Simulation summary

| formula | symmetry | functional | result |
|---|---|---|---|
| RaPaO₂N | No. 123 | r2SCAN shifted to the HSE06 gap | ordinary refractive index at 589 nm 2.19; refractive index n in the crystallographic c direction at λ = 589 nm 2.51 |
| AgNiRhF₆ | No. 102 | r2SCAN+U shifted to the HSE06 gap | ordinary refractive index at 589 nm 1.96; refractive index n in the crystallographic c direction at λ = 589 nm 1.89 |
| Rb₂Bi(IO₃)₅ | No. 39 | r2SCAN shifted to the HSE06 gap | refractive index along the a axis at 589 nm 2.03; b-axis refractive index at 589 nm 2.06; refractive index n in the crystallographic c direction at λ = 589 nm 2.01 |
| Na₂MoF₅ | No. 15 | r2SCAN+U shifted to the HSE06 gap | n (λ = 589 nm, E at 9° to c) 1.47; index of refraction at 589 nm approximately perpendicular to the bc-plane 1.48; b-axis refractive index at 589 nm 1.49 |
| CrTi₃(PO₄)₆ | No. 146 | r2SCAN shifted to the HSE06 gap | ordinary refractive index at 589 nm 2.49; refractive index n in the crystallographic c direction at λ = 589 nm 2.59 |
| C12H12CuN2O2S | P-1 | r2SCAN+rVV10 shifted to the HSE06 gap | refractive index for 589 nm light polarised at an angle of 15° to the a-axis 1.78; n (λ = 589 nm, E at 22° to c) 1.90; principal refractive index at 589 nm (30° from b) 1.93 |
| RbCuICl6 | C2 | r2SCAN+rVV10 shifted to the HSE06 gap | n (λ = 589 nm, E at 30° to c) 1.60; refractive index for 589 nm light polarised at an angle of 45° to the a-axis 2.14; b-axis refractive index at 589 nm 2.22 |
| C₇H₈ClNO₆ | No. 2 | r2SCAN+rVV10 shifted to the HSE06 gap | principal refractive index at 589 nm (31° from b) 1.54; n (λ = 589 nm, E at 9° to c) 1.83; refractive index for 589 nm light polarised at an angle of 42° to the a-axis 1.89 |
| Cm3NbO7 | Cmcm | r2SCAN shifted to the HSE06 gap | refractive index along the a axis at 589 nm 2.26; b-axis refractive index at 589 nm 2.27; refractive index n in the crystallographic c direction at λ = 589 nm 2.20 |
| C12H13N3 | P-1 | r2SCAN+rVV10 shifted to the HSE06 gap | refractive index for 589 nm light polarised at an angle of 5° to the a-axis 1.55; principal refractive index at 589 nm (27° from b) 1.93; n (λ = 589 nm, E at 30° to c) 2.24 |
| C₁₉H₁₅BBrNO₂ | No. 2 | r2SCAN+rVV10 shifted to the HSE06 gap | refractive index for 589 nm light polarised at an angle of 18° to the a-axis 1.77; index of refraction at 589 nm for light polarized almost perpendicular to the ac-plane 1.98; n (λ = 589 nm, E at 29° to c) 2.28 |
| NbV₂O₆ | No. 1 | r2SCAN+U shifted to the HSE06 gap | principal refractive index at 589 nm (59° from b) 2.37; n (λ = 589 nm, E at 29° to c) 2.52; refractive index for 589 nm light polarised at an angle of 51° to the a-axis 2.73 |
| AlH3 | Pnnm | r2SCAN shifted to the HSE06 gap | refractive index along the a axis at 589 nm 1.92; b-axis refractive index at 589 nm 1.91; refractive index n in the crystallographic c direction at λ = 589 nm 1.97 |
| BeAl₂Po₄ | No. 82 | r2SCAN shifted to the HSE06 gap+SOC | ordinary refractive index at 589 nm 3.88; refractive index n in the crystallographic c direction at λ = 589 nm 3.84 |
| 2H-WTe2 | P63/mmc | r2SCAN+rVV10 shifted to the HSE06 gap | ordinary refractive index at 589 nm 4.83; refractive index n in the crystallographic c direction at λ = 589 nm 3.80 |
| AcFeN₂ | No. 152 | r2SCAN shifted to the HSE06 gap | ordinary refractive index at 589 nm 3.40; refractive index n in the crystallographic c direction at λ = 589 nm 3.65 |
| KCr₃S₅ | No. 12 | r2SCAN shifted to the HSE06 gap | refractive index for 589 nm light polarised at an angle of 10° to the a-axis 3.00; RI at 589 nm (close to the ab-plane normal) 3.09; b-axis refractive index at 589 nm 3.25 |
| Tl₂Au₂P₂Se₆ | No. 12 | r2SCAN+rVV10 shifted to the HSE06 gap | n (λ = 589 nm, E at 17° to c) 3.22; refractive index for 589 nm light polarised at an angle of 14° to the a-axis 3.35; b-axis refractive index at 589 nm 3.38 |
| ZnPdP2O7 | Imma | r2SCAN shifted to the HSE06 gap | refractive index along the a axis at 589 nm 1.87; b-axis refractive index at 589 nm 1.94; refractive index n in the crystallographic c direction at λ = 589 nm 2.00 |
| KTl4Cl5 | Immm | r2SCAN+rVV10 shifted to the HSE06 gap | refractive index along the a axis at 589 nm 2.06; b-axis refractive index at 589 nm 2.09; refractive index n in the crystallographic c direction at λ = 589 nm 2.06 |
| TlPO₄·H₂O | No. 2 | r2SCAN shifted to the HSE06 gap | index of refraction at 589 nm for light polarized almost perpendicular to the ac-plane 1.80; refractive index for 589 nm light polarised at an angle of 13° to the a-axis 1.83; n (λ = 589 nm, E at 9° to c) 1.84 |
| YMgInS₄ | No. 74 | r2SCAN shifted to the HSE06 gap | refractive index along the a axis at 589 nm 2.48; b-axis refractive index at 589 nm 2.52; refractive index n in the crystallographic c direction at λ = 589 nm 2.47 |
| Cs₃La₃ZrSe₈ | No. 166 | r2SCAN+rVV10 shifted to the HSE06 gap | ordinary refractive index at 589 nm 2.58; refractive index n in the crystallographic c direction at λ = 589 nm 2.35 |
| TlH₂Br₃ | No. 15 | r2SCAN+rVV10 shifted to the HSE06 gap | n(589 nm, E ⊥ ab) 1.91; refractive index along the a axis at 589 nm 2.15; b-axis refractive index at 589 nm 2.21 |